Calculated properties

formula	symmetry	case	method	remark	result
silicon (Si)	No. 227	He interstitial at the 30° Shockley partial dislocation, Burgers vector 1/6⟨112⟩, line along ⟨110⟩, glide plane (111), core structure: glide set, with its core atoms paired along the line, one defect per 15.4 Å of line	r2SCAN	this method missed its lab check	binding energy to the dislocation (positive if they attract, charge 0) 0.71 eV
silicon carbide (SiC)	No. 186	substitutional Sc on the Si site at the C core of the vacancy Frank partial, 4H polytype, b = 1/4[0001], ξ along ⟨11-20⟩, faulted (0001) plane, lowest-energy core among those searched, 12.3 Å line length per defect	dielectric-dependent r²SCAN hybrid on r²SCAN geometries	the same calculation in r2SCAN missed its lab check in Si; the clean core has a lower form, which was corrected for	binding energy to the dislocation (positive if they attract, charge -1) 2.46 eV
gallium arsenide (GaAs)	No. 216	Mn substituting for Ga at the Ga-core 60° perfect dislocation, Burgers vector 1/2⟨110⟩, line along ⟨110⟩, glide plane (111), core structure: glide set, with a 5/7 ring and a single period, one defect per 16.0 Å of line	HSE06 on r²SCAN geometries	the same calculation in r2SCAN missed its lab check in Si; includes the potential of a charged line, which depends on the cell	binding energy to the dislocation (positive if they attract, charge -1) 0.64 eV
Pt	Fm-3m	V on Pt's site at the 1/2⟨110⟩ 60° dislocation, Burgers vector 1/2⟨110⟩, line along ⟨110⟩, glide plane (111), one defect per 8.3 Å of line	RPBE on PBEsol geometries	the same calculation in r2SCAN missed its lab check in other metals; only the best place tried, as it's hardly bound or is repelled	binding energy to the dislocation (positive if they attract) 0.01 eV
aluminum arsenide (AlAs)	No. 216	V_Al defect at the 90° Shockley partial with As core, Burgers vector 1/6⟨112⟩, line along ⟨110⟩, glide plane (111), core structure: glide set, with the double-period reconstruction, one defect per 16.1 Å of line	dielectric-dependent r²SCAN hybrid on r²SCAN geometries	the same calculation in r2SCAN missed its lab check in Si; includes the potential of a charged line, which depends on the cell	binding energy to the dislocation (positive if they attract, Fermi level at mid-gap, charge -3 at the core and -2 in the bulk) 1.97 eV
zinc oxide (ZnO)	No. 186	mercury on the zinc site at the undissociated basal-plane screw dislocation, Burgers vector 1/3⟨11-20⟩, line along ⟨11-20⟩, core structure: shuffle set, in the middle of a six-membered ring, one defect per 12.9 Å of line	r2SCAN	this method missed its lab check in Si	binding energy to the dislocation (positive if they attract, Fermi level 0.01 eV above the valence band) 0.67 eV; binding energy to the dislocation (positive if they attract, Fermi level 1.19 eV above the valence band) 0.67 eV
aluminum antimonide (AlSb)	No. 216	Sb-site S at the 30° Al-core Shockley partial, Burgers vector 1/6⟨112⟩, line along ⟨110⟩, glide plane (111), core structure: glide set, with its core atoms paired along the line, one defect per 17.5 Å of line	dielectric-dependent r²SCAN hybrid on r²SCAN geometries	the same calculation in r2SCAN missed its lab check in Si; includes the potential of a charged line, which depends on the cell	binding energy to the dislocation (positive if they attract, charge +1) 0.62 eV
indium phosphide (InP)	No. 216	Ge substituting for In at the In-core 60° perfect dislocation, Burgers vector 1/2⟨110⟩, line along ⟨110⟩, glide plane (111), core structure: glide set, with a 5/7 ring and a single period, one defect per 16.7 Å of line	dielectric-dependent r²SCAN hybrid on r²SCAN geometries	the same calculation in r2SCAN missed its lab check in Si; includes the potential of a charged line, which depends on the cell	binding energy to the dislocation (positive if they attract, charge +1) 0.51 eV